When a Ga atom (bonded to 4 O; 3.17 Å from the defect) at an O vacancy holding two H (charge 0; as two H on metals; the missing O was bonded to 1 In, 1 Ga and 2 Zn; nearest metals Ga at 1.9 Å, Zn at 2.2 Å, In at 2.4 Å, Zn at 2.5 Å and Ga at 3.5 Å) in InGaZnO4 (amorphous, quench rate = 3 K/ps) is calculated with r2SCAN meta-GGA (remark: such values missed their lab check; a learned potential made the glass), the quadrupole coupling C_Q of ⁷¹Ga is 13.3 MHz and the field-gradient asymmetry η is 0.24.
We ran LAK on r2SCAN geometries on a Ga atom (bonded to 4 O; 3.20 Å from the defect) at interstitial H (charge -1; as H on metal; nearest metals Ga at 1.6 Å, Ga at 2.0 Å, Ga at 2.7 Å, Ga at 2.8 Å and Ga at 3.2 Å) in amorphous Ga2O3 (remark: such values missed their lab check; a learned potential made the glass; usually not the lowest form at this charge) and found that its quadrupole coupling C_Q of ⁷¹Ga is 17.1 MHz.